We ran PW91 on InSbOF₅ (C2/m, No. 12) (+6.75% shear strain between [001] and [010]) (remark: doubtful) and found that its directionally averaged hole effective mass (harmonic mean) is 2.295 m₀.
When Ni₃CoFe₂B₆ (Amm2, No. 38) is calculated with SevenNet-l3i5 (machine-learned potential), the volume is 8 A^3/atom.
When ordered Ga₀.₂₅Al₀.₇₅As (Pm, No. 6) is calculated with DFT (PBE), the length of lattice vector a is 6.662 Å, the lattice parameter b is 4.055 Å, the c is 7.012 Å, the D_calc is 3.947 g/cm^3, the average nearest-neighbor distance ⟨dNN⟩ is 2.482 Å and the lattice angle β of the conventional cell is 90.02 degrees.
We ran DFT (LDA) on PbBi2TiO6 (R32) (at 6 GPa) and found that its directionally averaged hole effective mass (harmonic mean) is 0.680 m₀.
We ran DFT (PBEsol) on GaInO₃ (R3c, No. 161) and found that its length of lattice vector a is 5.261 Å, its c is 13.80 Å, its D_calc is 7.003 g/cm^3 and its average nearest-neighbor distance ⟨dNN⟩ is 1.978 Å.
We ran DFT (r2SCAN) on Ga₅InN₆ (P3m1, No. 156) (+1.5% biaxial strain in the (0001) plane) and found that its length of lattice vector a is 3.292 Å, its c is 15.81 Å, its D_calc is 6.123 g/cm^3, its average nearest-neighbor distance ⟨dNN⟩ is 1.966 Å, its smallest first-neighbour distance of indium is 2.084 Å and its d_max from In to its first coordination shell is 2.186 Å.
When CuAgO (Cmcm, No. 63) (+1.5% biaxial strain in the (100) plane) is calculated with DFT (PBEsol), the electron effective mass m* is 5.05 m₀.
We ran WC on FeW (Cmmm, No. 65) and found that its N(E) within ~0.4 eV of EF is 0.831 states/eV per atom and its largest atomic spin magnetic moment is 1.876 μ_B.
When a freestanding sheet of GaIn₅Te₂Se₄ (+3% biaxial strain in its plane) is calculated with DFT (PBEsol) (remark: doubtful), the CBM depth below vacuum is 4.8 eV.
We ran PET-OMat-S (machine-learned potential) on AlTi₆SiC₄ (P6̄m2, No. 187) and found that its volume is 12 A^3/atom.
We ran DFT (PBE) on WSnO₅ (Pmn2₁, No. 31) (+3% uniaxial strain along [100], other dimensions held) and found that its electron effective mass m* is 0.67 m₀.
We ran AM05 on PbSiGe₂ (Pmm2, No. 25) (remark: doubtful) and found that its N(E) within ~0.2 eV of EF is 0.073 states/eV per atom.
We ran HSE03 on Ti₂ThO₆ (C2/m, No. 12) (+3% uniaxial strain along [001]) and found that its computed Eg^dir is 4.640 eV.
We ran DFT (PBEsol) on SnKAs (P6₃mc, No. 186) and found that its bulk modulus K is 28 GPa.
We ran WC on HfTi3O8 (Cm) and found that its directionally averaged hole effective mass (harmonic mean) is 3.089 m₀.
We ran PBE+D3 on Zn₂MgO₃ (P3m1, No. 156) (P3m1 order with 33% unlike pairs) and found that its heat of formation is -1.9 eV per atom.